First-principles data

We ran r2SCAN+rVV10 on the band of the Si-O stretch of OH bonded to Si (mixed with the motion of the slab's own bonds; the lower in wavenumber of 2 such; 2 modes per cell) at the reacting site after the step O-H* + SiMe2(NMe2)2 → O-SiMe2(NMe2)* + HNMe2 on Q³ α-cristobalite SiO2(101) surface (4.9 SiOH nm⁻²) (supercell cross-section 1.6 nm²) (remark: not checked against measurements; the product may have lower forms) and found that its infrared intensity I⊥ (per cell, field perpendicular to the surface plane) is 130 km/mol.